First-principles data

[r2SCAN+rVV10] Ba₂SrSnSe₄ (P2/m): V/N = 32.4 A^3/atom
[DFT (PBEsol)] LiGeIrO₄ (Imma): V/N = 10.8 A^3/atom
[DFT (r2SCAN)] NaMoClF₃ (Cc): V/N = 15.2 A^3/atom
[DFT (r2SCAN)] ZrAs₂O₆F₂ (P-3): V/N = 16.0 A^3/atom